Simulation summary

zinc aluminate spinel (space group Fd-3m) | r²SCAN+D3 | elastic stiffness constant C33: 310 GPa | elastic stiffness constant C44: 150 GPa | elastic stiffness constant C66: 150 GPa; vs lab value: C44 = 139 GPa (spinel, single crystal, 298 K, Brillouin scattering)